formula; space group; functional; remark; θD^el [K]
monoclinic NiHfSi3; P2/m, No. 10; GGA-PBEsol; -; 483.5
rhombohedral AgTi; R-3m, No. 166; PET-OMat-S (machine-learned potential); -; 258.9
tetragonal Ti7Ir; I4/mmm, No. 139; SevenNet-l3i5 (machine-learned potential); doubtful: it relaxed to a cell whose proportions differ from the given one's by over 8%; 159.5
monoclinic Ru6AgRh; P2/m, No. 10; GGA-PBEsol; -; 494.9
tetragonal GaKS2; I-42d, No. 122; GGA-PBEsol; -; 222.7
stumpflite (PtSb); -; r²SCAN; -; 199.8
monoclinic MnCdSe2; Cm, No. 8; MACE-MPA-0+D3(BJ) (machine-learned potential); -; 163.1
tetragonal Na2HCl; P4/mmm, No. 123; rVV10; -; 379.4
orthorhombic Pb2CuBa; Cmcm, No. 63; r²SCAN; -; 172.2
orthorhombic Sc4GeSe3; Cmmm, No. 65; HSE; -; 400.2
monoclinic MnLiNaS2; Cm, No. 8; r²SCAN; -; 374.5
orthorhombic Au3Nb; Pmmn, No. 59; GGA-PBEsol; -; 260.4
orthorhombic Al2Ba3Ge2; Immm, No. 71; r²SCAN; -; 233.7
orthorhombic CoIr2Nb; Ama2, No. 40; PET-OMat-S (machine-learned potential); -; 409.3
orthorhombic RhCr; Amm2, No. 38; GGA-PBEsol; -; 482.9
CrIr2; C2/m; GGA-PBEsol; -; 463.9